Simulation summary

We ran r²SCAN+rVV10 on Pnma Ni2Ge(001) on Fm-3m CaF2(111) and found that its shortest distance across the interface is 2.11 Å and its potential step due to the interface dipole is 1.02 eV.

When a P-3m1 PtTe<sub>2</sub>(0001)/P4/mcc TaTe<sub>4</sub>(100) stack is calculated with r²SCAN+rVV10, the work of separation is 0.389 J m-2, the shortest distance across the interface is 3.36 Å and the ΔΦ (PtTe<sub>2</sub> relative to TaTe<sub>4</sub>) is -0.453 eV.

When Cmcm YGe3(010) on F-43m BP(110), fit 2 is calculated with r²SCAN+rVV10, the shortest distance across the interface is 2.04 Å and the potential step due to the interface dipole is -0.483 eV.

When a NiTi electrode on a-HfO<sub>2</sub> is calculated with r²SCAN with HSE06 band edges (remark: a learned potential made the glass; doubtful), the hole barrier height is 4.25 eV.

We ran r²SCAN+rVV10 on Nb<sub>6</sub>FeAl (Pm-3, #200) and found that its ρ<sub>calc</sub> is 7.89 g/cm^3, its energy relative to the most stable decomposition products is 29 meV atom⁻¹, its atomisation energy per atom is 6.27 eV per atom and its total density of states (TDOS) at E<sub>F</sub> is 0.75 per eV per atom.

We ran r²SCAN+rVV10 on Fm-3m K2SiF6(110) on F-43m SiC(110) and found that its work of separation is 0.388 J m-2, its shortest distance across the interface is 1.79 Å and its potential step due to the interface dipole is -1.88 eV.

We ran r²SCAN+rVV10 with HSE06 band edges on P6<sub>3</sub>/mmc GaSe(0001) on a F-43m BeSe(111)A substrate and found that its barrier height for holes going from GaSe to BeSe is -0.270 eV and its barrier height for electrons going from BeSe to GaSe is -1.81 eV.

We ran r²SCAN+rVV10 with HSE06 band edges on Fm-3m Ir(100) on I41/a CaMoO4(001) (remark: this method failed a lab check: a barrier's change between two metals on one substrate) and found that its electron barrier height is 0.855 eV and its hole barrier height is 3.96 eV.

When Yb on ZnTe(001) is calculated with r²SCAN with HSE06 band edges (remark: this method failed a lab check: a barrier's change between two contacts on one III–V crystal; this method failed a lab check: a barrier's change between two nitrides or other such compounds on Si or Ge), the electron barrier height is 0.117 eV and the hole barrier height is 1.84 eV.

When CrIrO<sub>4</sub> (Cmmm, #65) is calculated with r²SCAN, the ρ<sub>calc</sub> is 8.42 g/cm^3, the energy relative to the most stable decomposition products is 2 meV atom⁻¹, the atomisation energy per atom is 5.24 eV per atom and the total density of states (TDOS) at E<sub>F</sub> is 0.28 per eV per atom.

We ran r²SCAN+rVV10 on a Pm-3m NdCd(110)/R-3 MnTiO<sub>3</sub>(01-12) stack (remark: this method failed a lab check: work of separation) and found that its work of separation is 1.58 J m-2.

When Fm-3m TbAs(100) on Fm-3m Cu(100) is calculated with r²SCAN+rVV10, the work of separation is 1.91 J m-2, the shortest distance across the interface is 2.53 Å and the ΔΦ (TbAs relative to Cu) is -0.640 eV.